Mn2GeS4 [Fd-3m] by DFT (r2SCAN) => average partial charge on manganese by Bader partitioning 1.30 e, average partial charge on germanium by Bader partitioning 1.38 e, average partial charge on sulfur by Bader partitioning -1.00 e
Ba2EuAlO5 [P21] by DFT (r2SCAN) => E above hull 0.0 meV atom⁻¹, cohesion energy 5.80 eV/atom, theoretical density 6.03 g cm⁻³